DFT results

HF-modified hydroxylated α-cristobalite SiO2(101), starting from 4.9 single silanols per nm² and adsorbing 0.6 HF per nm², removal of one surface atom as H2O(g), cell area 1.63 nm² / RPBE//r²SCAN+rVV10 (remark: not checked against measurements; an upper bound) / lowest removal energy found among the sites, with any ligands supplied by the surface 0.36 eV
gas-phase reaction Hf(CH3O)(MeCp)2(CH3) + HOSiH2OSiH2OH → Hf(OSiH2OSiH2OH)(CH3O)(MeCp)2 + CH4, second reactant: a molecular model of a pair of neighbouring silanols; surface modeled: silica / ωB97X-D3(BJ) / reacting Hf-C bond length in reactant 1 2.27 Å / Hf–C Mayer bond order in the first reactant (reacting bond) 1.07 / q(Hf) (Hirshfeld, reactant 1) 0.56 e / reacting H-O bond distance in reactant 2 0.97 Å / MBO(H–O) for the reacting bond in the second reactant 0.93
InGaZnO4 quenched into the amorphous state at 270 K ps⁻¹, O atom (bonded to 2 In and 1 Ga; 3.69 Å from the defect) at interstitial H (charge -1; as a hydroxyl; nearest metals Zn at 2.4 Å, Ga at 2.4 Å, Ga at 2.8 Å, Ga at 3.4 Å and Ga at 3.6 Å) / LAK on r²SCAN geometries (remark: such values missed their lab check; a learned potential made the glass; metals trap two of the electrons, and in HSE06 such forms are almost never as stable as charge +1; includes a lasting rearrangement of the glass; the sign means little, as η is near 1) / C_Q(¹⁷O) -4.38 MHz
Hf0.5Zr0.5O2 in the tetragonal P42/nmc structure with Ga replacing 6.25% of the cations and F replacing 3.12% of the anions, fully relaxed Hf15Zr15Ga2O62F2 supercell, one special quasi-random structure / r²SCAN+rVV10 (remark: the tetragonal cell is distorted, and is tetragonal only on average; the cell is held, and may deform if free) / average transverse effective charge Z*_T of Ga 3.32 e / average transverse effective charge Z*_T of Hf 5.25 e / average transverse effective charge Z*_T of Zr 5.33 e / average transverse effective charge Z*_T of O -2.62 e / average transverse effective charge Z*_T of F -1.58 e
HF adsorbed on the hydroxylated monoclinic ZrO2 (001) surface (7.5 bridging OH/nm²), molecular adsorbate, areal density 0.93 nm⁻² / r²SCAN+rVV10 (remark: at best metastable, as a reacted form is lower in r2SCAN+rVV10) / surface deformation energy 0.26 eV / adsorbate contribution to the deformation energy 0.15 eV / interaction energy (E_int) of the distorted fragments, adsorbate and surface -1.01 eV / nonlocal dispersion contribution to the adsorption energy -0.09 eV / change in zero-point energy upon adsorption 0.07 eV / highest normal-mode wavenumber of the adsorbate in the harmonic approximation 2622 cm-1
diamond cubic Si, B_Si–Si_i center, ground-state configuration in each charge state / r2SCAN / defect relaxation volume in charge state -1 at E_F = E_VBM 0.7 Å3 / relaxation volume in charge state -1 with the Fermi level at the conduction band minimum 3.5 Å3 / (dE_f/dε_∥)_min over orientations, (001) biaxial strain, tension positive, q = -1, E_F = E_VBM -41 meV/% / largest (most positive) strain derivative of the formation energy among defect orientations, (001) biaxial tension, charge state -1, Fermi level at the valence band maximum 12 meV/% / strain derivative of the defect formation energy for uniaxial stress along [110] (tensile strain positive), charge state -1, E_F at the VBM, minimum over defect orientations -111 meV/% / upper limit over orientations of the formation energy vs. tensile strain slope, uniaxial stress along [110], charge -1, Fermi energy at the valence band edge 73 meV/%
rutile TiO2 with 1 Si for Ti in 8 formula units, (110) film clamped to the lattice of IrO2, space group Cm / r²SCAN+rVV10 (remark: not checked against measurements; for one orientation of the dopants) / fraction of O character at the top of the valence band 0.99 / Ti character of the CBM 0.93 / O character of the CBM 0.06
wurtzite AlN with Sc on 25% of the cation sites, (0001) film at -1% biaxial strain, one quasi-random Al36Sc12N48 cell, lowest unconstrained path found for polarization reversal in 48 formula units / r²SCAN+rVV10 (remark: not checked against measurements) / polarization switching barrier 83.9 meV per formula unit